- CuInB2C2 [P-3m1]: GGA-PBEsol density ρ 6.126 g/cm³, average distance from each atom to its closest neighbor 1.939 Å, a 2.788 Å, c 9.018 Å, mean distance d_avg of the 12 nearest atoms from the Cu site 2.405 Å
- baddeleyite-type TiO2 [P21/c]: GGA-PBE density ρ 4.436 g/cm³, average distance from each atom to its closest neighbor 1.915 Å, a 4.855 Å, length of lattice vector b 4.909 Å, c 5.099 Å, angle β between the conventional lattice vectors a and c 100.2 deg; vs measured: density 4.72 g/cm³ (akaogiite)
- CrMoN2 [P-3m1], P-3m1 order with 62% unlike pairs: GGA-PBEsol (remark: doubtful: the cells may differ in a second way, such as a distortion that only some of them made, so their differences needn't come from the stated change) density ρ 8.209 g/cm³, average distance from each atom to its closest neighbor 2.063 Å, a 5.527 Å, c 5.382 Å
- Sn3Sb4 (tin antimonide) [I-43d], at 3 gigapascals: GGA-PBEsol density ρ 7.724 g/cm³, average distance from each atom to its closest neighbor 2.996 Å, shortest interatomic distance involving Sn 2.996 Å